DFT results

crystal, space group, system, theory, remark, result
4H-silicon carbide, P6₃mc, substitutional Ge impurity at the Si site adjacent to a substitutional Sc impurity at the Si site, DFT (r2SCAN), -, trap level E_t − E_v (-1/0) 0.23 eV
SrBiO3, P21/c, "Bi vacancy, site 2d at 0.5 0 0.5", r2SCAN with HSE06 band edges, further charges may be stable, trap level E_t − E_v (+1/+3) 0.52 eV; trap depth E_c − E_t (+1/+3) 0.68 eV; trap level E_t − E_v (-3/+1) 0.63 eV; trap depth E_c − E_t (-3/+1) 0.56 eV
trigonal BaGeTeO₆, P312, Te self-interstitial, hybrid DFT (HSE06), -, trap level E_t − E_v (+3/+4) 1.58 eV; trap depth E_c − E_t (+3/+4) 3.45 eV; trap level E_t − E_v (+2/+3) 1.97 eV; trap depth E_c − E_t (+2/+3) 3.05 eV; trap level E_t − E_v (+1/+2) 2.45 eV; trap depth E_c − E_t (+1/+2) 2.58 eV
wurtzite gallium(III) nitride, P6₃mc, substitutional Mg impurity at the Ga site adjacent to a N vacancy, DFT (r2SCAN), -, trap level E_t − E_v (0/+2) 0.22 eV